Computed values

With r2SCAN, we obtain for potassium mercury tin fluoride (K$_{2}$Hg$_{3}$Sn$_{2}$F$_{12}$) in No. 12 a formation energy per atom of -2.42 eV per atom.